Computed values

Au3Cu [P63/mmc], (10-10) surface, 9.7 Å film
functional: WC
calculated band gap: 0.0 eV
experiment: bulk Au3Cu (ordered L1_2, Pm-3m): band gap = 0 eV (metallic, no gap)

MgMn₂Zn₃Se₆ [#189]
functional: PBEsol
volume: 23 Å³ per atom

LaScAgGa, (110) surface slab, slab thickness of about 13 Å
functional: r2SCAN
work function: 3.1 eV

MgIr2In [Fm-3m], Cd substituting for Mg, 1 in 8
functional: r²SCAN+SOC
density of states within about 0.4 eV of the Fermi level: 0.362 states/eV per atom

geikielite (magnesium titanate) [#148], manganese-on-magnesium substitution, site fraction 1/8
functional: r²SCAN+rVV10
net spin moment of the cell: 5 μB
largest spin moment on one atom: 4.193 μB

Ta₃W₂Mo (100) [#10], slab thickness = 11.2 Å
functional: HSE06
remark: doubtful: it includes the strain energy of another functional's geometry
surface energy: 3.6 J/m²

Mg2PdSn2 [I41/amd]
functional: PET-OMAD-S (machine-learned potential)
energy of formation: -0.4 eV per atom

Pt₃Cu₄ [#12]
functional: PBEsol
elastic Debye temperature: 301.7 K

Cd3Hg2SeTe4 [R3m], neutral Cd vacancy (next to 1 Se and 3 Te), 40-atom cell
functional: r2SCAN
mean outward shift of the defect site's first shell of neighbours: -0.234 Å
largest shift of a host atom: 0.242 Å

Mn₃Ga₂Al₂ (100) [#12], slab thickness = 8.1 Å
functional: HISS
work function: 4.6 eV

ZrCuSn [#186], neutral copper monovacancy, 36-site supercell, all Δμ = 0 relative to the elemental phases
functional: PBEsol
defect formation energy: 0.6 eV

Ba₂CoReO₆ [#225], neutral antisite cobalt on the rhenium sublattice, 40-atom supercell
functional: PBEsol
remark: not the ground state
net spin moment of the cell: 12 μB
largest spin moment on one atom: 2.422 μB

Hf₈C₂N₃ [#12]
functional: PBEsol
energy of formation: -1.2 eV per atom

ScHf₂ZrN₄ [#10], neutral hafnium monovacancy (site 1 of 2), 32-atom supercell
functional: r²SCAN+SOC
density of states within about 0.4 eV of the Fermi level: 0.229 states/eV per atom

LiO₂Cl [#138]
functional: evGW0@r²SCAN
calculated smallest direct gap: 6.708 eV

paramelaconite (Cu₄O₃), chlorine-on-oxygen substitution (site 1 of 2), site fraction 1/12
functional: HSE06
remark: doubtful: it includes the strain energy of another functional's geometry
substitution energy: 3.3 eV

Y2SiSe [R-3m]
functional: r²SCAN+D3(BJ)
density of states within about 0.2 eV of the Fermi level: 0.177 states/eV per atom
mean Fermi velocity: 5.156 10⁵ m/s

GeSi₈C [#8]
functional: r2SCAN
energy of formation: 0.1 eV per atom

NiNb2S4Se2, Sb substituting for S (next to 3 Nb) in a sheet, 1 in 12
functional: r2SCAN
density of states within about 0.4 eV of the Fermi level: 0.264 states/eV per atom

Hf3ZrO [Pm-3m], S substituting for O, 1 in 8
functional: HSE12s
density of states within about 0.4 eV of the Fermi level: 0.561 states/eV per atom

TaCoNiAl (110) [#216], slab thickness = 6.3 Å
functional: LDA
work function: 4.7 eV

Ta4VN5 [P-6m2], neutral V vacancy, 40-atom cell
functional: r2SCAN
mean outward shift of the defect site's first shell of neighbours: 0.106 Å
largest shift of a host atom: 0.148 Å

cadmium metastannate [#62], selenium-on-oxygen substitution (3-fold site), 8.33% Se-doped
functional: HSE06
lattice constant a: 5.791 Å
lattice constant b: 7.985 Å
lattice constant c: 5.672 Å
mean distance from the doped site to its 3 nearest neighbours: 2.519 Å
change in volume per atom: 8.406 %

NiBi₂O₆ (001) [#136], slab thickness = 4.9 Å
functional: PBEsol+DMFT
largest lasting moment of a d shell in the paramagnet: 0.134 μB
largest instantaneous moment of a d shell: 1.202 μB
mass enhancement of the quasiparticles: 1.072